LuPd4 [No. 87]
functional: BEEF-vdW
volume: 17.3 Å³ per atom

Cs2BaCd2S4 [No. 12]
functional: r2SCAN meta-GGA
volume: 32.5 Å³ per atom